First-principles data

crystal, symmetry, system, functional, remark, result
amorphous Ga-Zn-O with Ga:Zn = 1:5, -, "O atom (bonded to 1 Ga and 2 Zn; 2.61 Å from the defect) at an O vacancy holding one H (charge -1; as H on metal; the missing O was bonded to 1 Ga and 3 Zn; nearest metals Ga at 1.7 Å, Zn at 1.8 Å, Zn at 2.3 Å, Zn at 2.6 Å and Zn at 3.1 Å)", r2SCAN meta-GGA, "such values missed their lab check; a learned potential made the glass; it may ionize in a larger cell; metals trap two of the electrons, and in HSE06 such forms are almost never as stable as charge +1; the sign means little, as η is near 1", ¹⁷O NMR quadrupolar coupling parameter C_Q 4.62 MHz; EFG tensor asymmetry 0.90
tetragonal Nb4N3, I4/mmm, "Pd incorporated on the Nb sublattice, lowest-energy inequivalent site, rich limits bounded by the elemental phases or spontaneous vacancy formation, competing compounds not considered", r2SCAN meta-GGA, not checked against measurements, "solution energy of Pd under Nb-rich conditions, relative to bulk Pd 2.37 eV; solution energy of Pd under N-rich conditions, relative to bulk Pd 0.74 eV"